DFT results

Compound	Case	Theory	Remark	Result
chlorine interstitial defect in a-In-Zn-O, In/Zn = 1/3	at a site where it rests at charge -1 as a chloride ion, with Cl bonded to Zn at 2.36 Å, Zn at 2.67 Å, Zn at 2.71 Å, Zn at 2.77 Å, Fermi level at the conduction band minimum, against ½Cl2	HSE06 hybrid DFT	a learned potential made the glass; not checked against measurements; one site in one model; a lower form exists; includes a lasting rearrangement of the glass	defect formation energy, q = -1 -0.12 eV
CH3CH(CH3)NC(C)NCH(CH3)CH3 on the mixed cobalt/silicon-terminated CoSi2 (110) surface	-	optB88-vdW//rev-vdW-DF2	the same calculation in rev-vdW-DF2 missed its lab check	ΔEf (vs. CH4(g), NH3(g), H2(g)) 5.97 eV
atomic W adsorbed on Si-terminated tetragonal WSi2(112) precovered with 14.5 O per nm²	1.24 nm² cell	rev-vdW-DF2	this method missed its lab check on clean surfaces; the surface itself rearranges; the layer rearranges into a higher form than its reference, and a lower one may exist; an adsorbed state may be short-lived; the layer has a lower arrangement that the search missed; may include a further rebuilding of the surface	formation energy with respect to W(s) 1.05 eV; weakening of adsorption relative to the clean surface (positive if weaker) -0.41 eV
interstitial H near the interface of Al2O3 on cation-terminated In0.5Ga0.5As(001)	7.3 Å into the In0.5Ga0.5As from interface 1, the upper cation-terminated (001) face of In0.5Ga0.5As against Al2O3, bonded to 1 As at charge +1, bonded to 1 Ga at charge -1, Fermi level at the VBM of In0.5Ga0.5As, against H2 molecules	r2SCAN meta-GGA	one site in one model; not checked against measurements	formation energy (q = +1) 0.84 eV; formation energy (q = 0) 1.63 eV; formation energy (q = -1) 1.90 eV
CH2CH2OH on Rh(111) with 9.9 preadsorbed F atoms per nm²	A = 1.01 nm²	RPBE//rev-vdW-DF2	the same calculation in rev-vdW-DF2 missed its lab check on clean surfaces	ΔEf (vs. CH4(g), H2O(g), H2(g)) 2.49 eV; weakening of adsorption relative to the clean surface (positive if weaker) -0.14 eV
HCO(ad) on an Ir(211) slab preloaded with 1.6 acac ligands per nm²	1.82 nm² cell, acac: acetylacetonate	RPBE//rev-vdW-DF2	the same calculation in rev-vdW-DF2 missed its lab check on clean surfaces; the layer has a lower arrangement that the search missed; the search may have missed a lower arrangement of the layer	ΔEf (vs. CH4(g), H2O(g), H2(g)) 1.25 eV
PtF* on Pt(111)	-	optB88-vdW//rev-vdW-DF2	the same calculation in rev-vdW-DF2 missed its lab check	formation energy referenced to solid Pt and gas-phase HF and H2 0.93 eV
SiH3 adsorbate on the NiSi(111) slab with mixed Ni–Si termination and a pre-existing adlayer of 8.6 CO units per nm²	A = 1.16 nm²	RPBE//rev-vdW-DF2	the same calculation in rev-vdW-DF2 missed its lab check on clean surfaces; the surface itself rearranges; the layer rearranges into a higher form than its reference, and a lower one may exist	energy of formation from SiH4(g) and H2(g) 0.23 eV; weakening of adsorption relative to the clean surface (positive if weaker) 0.76 eV